Compound; Symmetry; System; lab value; Theory; Remark; Formation enthalpy [eV/atom]
SnGeSi14; Cm; -; -; PET-OMat-S (machine-learned potential); -; 0.0
Ti3CN2; C2/c; -; -; MACE-MPA-0 (machine-learned potential); -; -1.5
monoclinic Ga₄AlAs₂PSb₂; Cm; -; -; PBE; -; -0.3
monoclinic Li₂TaNbO₆; C2; -; -; MACE-MPA-0 (machine-learned potential); -; -2.7
La3Sc2GaTe9; P31m; -; -; r2SCAN; doubtful: it includes the strain energy of another functional's geometry; -1.3
tetragonal LaYScAlO₆; I4̄; -; -; PBEsol; -; -3.5
orthorhombic InGa₂N₃; Cmc2₁; -; -; PW91; doubtful: it includes the strain energy of another functional's geometry; -0.4
Ga3P2N; Cc; -; -; PET-MAD-S 1.6 (machine-learned potential); -; -0.4
scheelite-type HfGeO₄; -; -; -; r2SCAN; doubtful: it includes the strain energy of another functional's geometry; -2.9
hexagonal WSi₂; -; -; WSi2 (MoSi2-type, C11b, I4/mmm): formation enthalpy = -92 kJ/mol (298 K); rVV10; doubtful: it includes the strain energy of another functional's geometry; -0.1
tetragonal CoCuAl₂; P4/mmm; -; -; LDA; doubtful: it includes the strain energy of another functional's geometry; -0.4
monoclinic Mo₂Te₃S; Cm; free-standing 2D crystal, 1-layer slab; -; LDA; doubtful: it includes the strain energy of another functional's geometry; -0.4
rhombohedral BiSbTe₃; R3̄m; -; -; SevenNet-0+D3(BJ) (machine-learned potential); -; -0.2
rhombohedral LiAgF₂; R3̄m; -; -; PET-MAD-S 1.6 (machine-learned potential); -; -2.1
β-FeB; Pnma; -; formation enthalpy = -70 kJ/mol (approximate value); PBE; doubtful: it includes the strain energy of another functional's geometry; -0.3
monoclinic Pt₆NiPdSi₈; Cm; -; -; RPBE; doubtful: it includes the strain energy of another functional's geometry; -0.6
rhombohedral In₂GaAlS₆; R3; -; -; PBE; -; -0.6
GaAlO3; Cm; -; -; PBE; -; -2.4
wurtzite ZnS; -; -; ZnS (sphalerite, F-43m): formation enthalpy = -206 kJ/mol, or -1.068 eV/atom (298 K); r2SCAN; doubtful: it includes the strain energy of another functional's geometry; -1.0
Nb4CN; P21/m; -; -; r2SCAN; -; -0.8
monoclinic W₂MoGeSi₅; Cm; -; -; PET-MAD-S 1.6 (machine-learned potential); -; -0.3
rhombohedral K₄ZnP₂; R3̄m; -; -; PW91; doubtful: it includes the strain energy of another functional's geometry; -0.4
tetragonal CrB; I4₁/amd; -; CrB (orthorhombic, Cmcm): formation enthalpy = -78.9 kJ/mol (298 K); SevenNet-0 (machine-learned potential); -; -0.6
TiSn2S4Se2; Cm; -; -; PBE+D3(BJ); -; -0.7
Zr2TiN3; Immm; -; -; PBEsol; -; -1.9
orthorhombic Cd₂SnO₄; Pbam; -; -; LDA; doubtful: it includes the strain energy of another functional's geometry; -1.5
rhombohedral SnSiC₂; R3m; -; -; PBE; -; 0.4
ZnTe; P6422; -; ZnTe (cubic, F-43m): formation enthalpy = -120 kJ/mol; MACE-MPA-0 (machine-learned potential); -; -0.3
cubic BaSrZrTiO₆; F4̄3m; -; -; r2SCAN; -; -3.5
tetragonal Sr₄Bi₂O; I4/mmm; -; -; PBEsol; doubtful: it includes the strain energy of another functional's geometry; -1.6
VW2CN2; Amm2; -; -; PET-OMat-S (machine-learned potential); -; -0.4
monoclinic LaNbO₄; -; -; -; SevenNet-0 (machine-learned potential); doubtful; -3.1